DFT results

Ni2Cu2InSb (P-6m2); rSCAN (remark: doubtful: it includes the strain energy of another functional's geometry); formation energy per atom -0.02 eV atom⁻¹
NiPtPd4Au2 (I4/mmm); DFT (r2SCAN); volumetric mass density 14.68 g/cm3; average nearest-neighbor distance 2.714 Å; lattice constant a 3.935 Å; unit cell dimension c 15.68 Å; average of the 12 shortest interatomic distances from the Ni site 2.722 Å
Na2MgI4 (Cmmm); PET-OMAD-S+D3(BJ) (machine-learned potential); Hill-averaged shear modulus G_H 9.23 GPa; aggregate Young's modulus Y (VRH) 23.08 GPa; Poisson's ratio (Voigt–Reuss–Hill average) 0.251; polycrystalline longitudinal elastic wave velocity v_l 2.568 km s⁻¹; v_t (polycrystal) 1.481 km s⁻¹; Θ_D (elastic) 153.3 K
Hf2VS2Se4 (Cm), -1% biaxial strain in the (001) plane; rev-vdW-DF2; average volume per atom 21.9 A^3/atom
Nb4InGaC2 (P-6m2), -2.4% biaxial strain in the (0001) plane; hybrid DFT (HSE06); N(E) within ~0.2 eV of E_F 0.330 states/eV per atom
Se (C2221), -2% uniaxial strain along [010]; DFT (LDA) (remark: doubtful: it relaxed to a cell whose proportions differ from the given one's by over 8%); directionally averaged hole effective mass (harmonic mean) 0.538 m0; strain-induced change in total energy 0.543 meV atom⁻¹; stress along the uniaxial loading direction (positive for tension) -0.424 GPa [lab value: unstrained Se (trigonal, P3121): hole mass 1.4 m_e (density-of-states)]
rocksalt ScSe, -4.5% biaxial strain in the (111) plane, other dimensions held; TASK; theoretical E_g 0.00 eV
Co4FePtNi12 (P-1), -1% uniaxial strain along [100]; MACE-MPA-0 (machine-learned potential); average volume per atom 11.3 A^3/atom
Sr3Ta2TiO9 (P-3m1); mBEEF; N(E) within ~0.4 eV of E_F 0.232 states/eV per atom
NaClF (I4/mmm); SCAN; directionally averaged hole effective mass (harmonic mean) 1.779 m0
Hf2V3Rh (R-3m); SevenNet-0 (machine-learned potential); formation energy per atom -0.31 eV atom⁻¹
IrPt2PdSi4 (Pm); BLYP; N(E) within ~0.2 eV of E_F 0.237 states/eV per atom